BaSbAsP (C2) by LAK → N(E) within ~0.4 eV of EF 0.048 states/eV per atom
Ir₄NbY₂Si₃ (P4̄m2, #115), As(Si) defect (5-fold site), 1/12 substitution by HISS → N(E) within ~0.4 eV of EF 0.430 states/eV per atom
ordered InSbTe₂.₅S₀.₅ (Cm, #8) by HSE06+D3(BJ) → N(E) within ~0.4 eV of EF 0.097 states/eV per atom, excess enthalpy over a mechanical mixture of P3m1 InSbS₃ and P3m1 InSbTe₃ 6.773 meV/atom
FeB-type ZrGe, Si(Ge) defect, 1/16 substitution by HSEsol → N(E) within ~0.4 eV of EF 0.233 states/eV per atom